DFT results

formula, space group, case, method, calculated band-gap energy [eV]
Ca3PbS4, P4/mmm, P = 6 GPa, DD-RSH-CAM, 1.5
Co2InB2, Cmmm, -, HSE06, 0.0
TiIrCoAl, F-43m, fixed HfIrCoAl cell, TPSS, 0.0
CsPdBr3, C2/m, -, HSE06, 2.6
Nb2W3C2N3, P-6m2, -, PBEsol+DMFT, 0.0
NaCd2InBr6, R3, -, r2SCANh, 1.9
Sr6ZrO8, Fm-3m, -, HSE06, 5.3
Al3As2Sb, P3m1, -1% biaxial strain parallel to (0001), MS2, 0.9